Crystal & Symmetry & Case & Functional & Remark & Result \\
\hline
AlMe3 adsorbed on bare Ni(100) & - & coverage 1.04 per nm², intact & r2SCAN+rVV10 & at best metastable, as a reacted form is lower in r2SCAN+rVV10 & deformation energy of the surface 0.32 eV; deformation energy of the adsorbate 1.37 eV; interaction energy of the deformed adsorbate and surface -3.85 eV; nonlocal dispersion term of the adsorption energy -0.57 eV \\
gas-phase reaction BH2Ph → BH + C6H6 & - & - & ωB97M(2)//PBE0-D3(BJ) & not checked against measurements & reaction enthalpy at 298 K 385.0 kJ/mol \\
the gas-phase protolysis SiBr4 + HCl → SiBr3Cl + HBr & - & - & CCSD(T)//ωB97X-D3(BJ) & - & reaction enthalpy at 298 K -4.7 kJ/mol \\
Cl* on Rh(211) with 3.7 pre-adsorbed Cl* per nm² & - & slab area 1.07 × 10⁻¹⁴ cm² per cell & rev-vdW-DF2 & - & net Bader charge on the adsorbate -0.38 e; work function change on adsorption 0.00 eV; highest harmonic wavenumber of the adsorbate 261 cm-1 \\
PdTe2 & P-3m1 & r2SCAN structure & PBEsol + Boltzmann transport with a constant mean free path & the same calculation in r2SCAN missed its lab check; without dispersion, so weakly bound layers or chains may lie too far apart & ordinary weak-field Hall coefficient at 295 K (negative if electron-like) (field along a) -4.24 ×10⁻¹⁰ m³/C; ordinary weak-field Hall coefficient at 295 K (negative if electron-like) (field along c) -4.65 ×10⁻¹⁰ m³/C; ordinary weak-field Hall coefficient at 295 K (negative if electron-like) (averaged over directions) -4.38 ×10⁻¹⁰ m³/C \\
monoclinic HfO2(010) between W(110) electrodes & - & O atom (bonded to 2 Hf at 2.08 to 2.18 Å and 2 W at 2.18 to 2.22 Å; 1.7 Å into the monoclinic HfO2(010) from the electrode's outer plane) in a stack & LAK ΔSCF on r2SCAN geometries & atoms' shifts narrowly missed their lab check; one small model of the interface; the oxide's binding energies are probably too high & core-level O 1s binding energy (from the Fermi level, calibrated to one measured line) 531.15 eV \\
gas-phase dissociative ionization e⁻ + AlMe(NH2) → AlMe + NH2⁺ + 2 e⁻ & - & - & CCSD(T)//ωB97X-D3(BJ) & not checked against measurements & thermochemical threshold energy at 0 K 14.07 eV \\
V₃GeC & #63 & r²SCAN geometry, a < c < b setting & LAK + Boltzmann transport with a constant mean free path & the same calculation in r2SCAN missed its lab check; so anisotropic that a polycrystal's value can lie far from the mean & apparent carrier density from the size of the mean Hall coefficient at 295 K 2.27 ×10²² cm⁻³; Hall mobility at 295 K per nm of mean free path 1.78 cm²/(V s) \\
L21 Ni₂ZnGe & - & - & r2SCAN & not checked against measurements & share of the projected density of states at the Fermi level (Ge s orbitals) 4 %; share of the projected density of states at the Fermi level (Ge p orbitals) 21 % \\
a free-standing (001) film of 6 cation layers cut from polar orthorhombic (Pca21) ZrO2 & - & polar axis c, at -1.5% biaxial strain, with 1 × (OH⁻ added on the positive face and H⁺ added on the negative face) per 26 Å² cell & HSE06 on r2SCAN+rVV10 geometries & not checked against measurements & surface energy (mean of both faces, relative to the equally strained crystal and free H2O at 0 K) 1.2 J/m²; energy relative to the bulk monoclinic (P21/c) phase without strain and free H2O at 0 K 399.7 meV per cation; energy of the equally strained crystal that it was cut from relative to the bulk monoclinic (P21/c) phase without strain 81.1 meV per cation \\
OH-terminated amorphous SiO₂ (4.1 OH nm⁻²) & - & hexamethyldisilazane adsorbed, 1.45 nm² supercell, gas pressure 10 Pa & transition-state theory on r2SCAN+rVV10 & not checked against measurements; one patch of a glass that a learned potential made; the reference surface relaxed to a lower form; the slab has a lower form & log10 of the equilibrium fractional coverage by the intact molecule, ignoring reactions (250 °C) -4.7 \\
a parallel bilayer of MoSe2 with its upper layer shifted 5/12 of the cell's long diagonal from AbA AbA stacking & - & under a vertical pressure of 0.5 GPa, sites lettered from the bottom, anions in capitals, AbA BcB is at 1/3 & r2SCAN+rVV10 & not checked against measurements & energy (enthalpy) relative to AbA BcB stacking 10.26 meV per unit cell; interlayer spacing between the facing atomic planes 3.248 Å; electrostatic potential step (vacuum above minus below) -35.8 mV \\